Crystal, Symmetry, Case, Method, Result
TiAs, P6_3/mmc, O_{i} center, r²SCAN, binding energy of an extra oxygen atom to the host lattice 1.10 eV; excess volume of the cell with one added O atom over the pristine cell 9.5 Å³; Δμ_tot of the cell upon incorporation of a single O atom 0.00 μ_B
Sn2GeN4, Fd-3m, -, HSE, calculated smallest direct gap 2.03 eV; calculated band gap including spin-orbit coupling 2.03 eV
Be4ZrN4, P4/nbm, -, HSE, valence band complexity factor Nv*K* from HSE06 7.8; minimum effective mass of holes over all directions at the HSE06 level 0.17 m0; largest principal hole effective mass (HSE06) 5.72 m0; smallest HSE06-calculated vertical energy distance from the hole band to the next band near the VB edge 0.48 eV; assured Nv*K* for holes (HSE06) 7.1; assured hole density-of-states effective mass (HSE06) 1.73 m0
HgSn12Se24, R-3, -, r²SCAN+rVV10, E_form -0.40 eV per atom